Simulation summary

rev-vdW-DF2 predicts that a Na(Ba) center in hexagonal perovskite barium nickel trioxide (1/6 substitution) has a calculated widest gap near the Fermi level of 1.207 eV and a calculated gap between filled and empty levels of 0.000 eV.
PBEsol+U gives copper(I) tetracyanoborate (space group P-43m) a calculated widest gap near the Fermi level of 3.949 eV and a calculated gap between filled and empty levels of 3.949 eV.